Computed values

Na2SnI4 (space group Cmmm, #65)
functional: WC
remark: without LO-TO splitting
top optical phonon: 184 cm-1